Calculated properties

We ran vdW-DF-cx on CoNi3Te8 (R-3) (remark: doubtful: it includes the strain energy of another functional's geometry) and found that its energy of mixing from NiTe2 and CoTe2 in the Pa-3 structure is -1.691 meV/atom.